Calculated properties

1. SiMeCl3 adsorbed on α-quartz SiO2(0001) with 9.7 geminal silanols per nm², molecularly adsorbed at 0.70 per nm²: r²SCAN+rVV10 net Bader charge on the adsorbate 0.01 e, vacuum level shift on adsorption 0.01 eV
2. Rh(MeCp) adsorbed on Rh(111): rev-vdW-DF2 net Bader charge on the adsorbate 0.28 e, work function change on adsorption (one adsorbate per 1.01 nm²) -1.12 eV, highest harmonic wavenumber of the adsorbate 3154 cm-1
3. Cl2 on the fully Si–CH3 terminated Si(111) surface, molecularly adsorbed at 0.87 per nm²: r²SCAN+rVV10 (remark: the gap nearly closes, so it's sensitive to the cell and method) net Bader charge on the adsorbate -0.05 e, vacuum level shift on adsorption 0.21 eV
4. C2H5 adsorbed on Al-terminated RuAl(100): rev-vdW-DF2 net Bader charge on the adsorbate -0.80 e, work function change on adsorption (one adsorbate per 1.07 nm²) 0.29 eV, highest harmonic wavenumber of the adsorbate 2955 cm-1
5. C2H4(ads) on a-HfO2, OH site density 6.7 /nm², molecularly adsorbed at 0.84 per nm²: r²SCAN+rVV10 (remark: one small patch, and a learned potential made the glass) net Bader charge on the adsorbate 0.02 e, vacuum level shift on adsorption -0.09 eV
6. adsorbed CH2C(O)CHC(CH)O on Ru(0001): rev-vdW-DF2 net Bader charge on the adsorbate -1.34 e, work function change on adsorption (one adsorbate per 1.02 nm²) -0.38 eV, highest harmonic wavenumber of the adsorbate 3102 cm-1
7. adsorbed NH2 on the Si0.5Ge0.5(100)-2×1 surface with singly Cl-terminated dimers (one Cl per dimer atom), molecularly adsorbed at 0.82 per nm²: r²SCAN+rVV10 (remark: distant slab atoms move, so it may depend on the cell's size; one random arrangement of the alloy; at best metastable, as a reacted form is lower in r2SCAN+rVV10; a bond of the surface opens) net Bader charge on the adsorbate -0.66 e, vacuum level shift on adsorption -0.38 eV, magnitude of the adsorbate's Hirshfeld spin moment 0.15 μB
8. MeOH adsorbed on TiN(111), with a full layer of NH in the places of the next N, molecularly adsorbed at 1.08 per nm²: r²SCAN+rVV10 (remark: an idealized termination) net Bader charge on the adsorbate -0.03 e, work function change on adsorption 0.41 eV
9. Mo(C6H6)2 adsorbed on a β-Si3N4(0001) surface terminated with 6.0 NH2 nm⁻² and 6.0 NH nm⁻², molecularly adsorbed at 0.67 per nm²: r²SCAN+rVV10 net Bader charge on the adsorbate -0.01 e, vacuum level shift on adsorption 0.00 eV
10. HCl adsorbate on a bare m-WO3(001) slab, molecularly adsorbed at 0.92 per nm²: r²SCAN+rVV10 net Bader charge on the adsorbate 0.04 e, vacuum level shift on adsorption -0.09 eV
11. NO on a (2×1)-O overlayer at threefold hollows on Mo(110), θ_O = 1/2 ML, molecularly adsorbed at 0.89 per nm²: r²SCAN+rVV10 (remark: a bond of the surface opens) net Bader charge on the adsorbate -1.22 e, work function change on adsorption 0.33 eV, magnitude of the adsorbate's Hirshfeld spin moment 0.00 μB
12. AlMe2F adsorbed on hydroxylated α-Al2O3(0001), with 15.3 bridging OH per nm², molecularly adsorbed at 0.73 per nm²: r²SCAN+rVV10 net Bader charge on the adsorbate 0.02 e, vacuum level shift on adsorption 0.77 eV
13. atomic F adsorbed on GaN(0001), with three F for every four top Ga atoms, at an adsorbate coverage of 0.95 per square nanometre: r²SCAN+rVV10 (remark: a self-trapped state could be lower; the gap nearly closes, so it's sensitive to the cell and method; the slab has an unscreened polarization field; a bond of the surface opens) net Bader charge on the adsorbate -0.77 e, vacuum level shift on adsorption -0.39 eV, magnitude of the adsorbate's Hirshfeld spin moment 0.00 μB
14. cyclo[CH(Si)CHCHCHCH] ring adsorbed on Si-terminated PtSi(011) (b < a < c setting): rev-vdW-DF2 net Bader charge on the adsorbate -0.57 e, work function change on adsorption (one adsorbate per 1.58 nm²) -0.52 eV, highest harmonic wavenumber of the adsorbate 3108 cm-1
15. NH3 adsorbed on bare zinc-blende ZnS(110), molecularly adsorbed at 0.82 per nm²: r²SCAN+rVV10 net Bader charge on the adsorbate 0.11 e, vacuum level shift on adsorption -0.65 eV
16. tricarbonyl(2,3-dimethylbutadiene)ruthenium adsorbed on bare Co(0001), coverage 0.68 per nm², intact: r²SCAN+rVV10 net Bader charge on the adsorbate -1.36 e, work function change on adsorption -0.83 eV, magnitude of the adsorbate's Hirshfeld spin moment 0.39 μB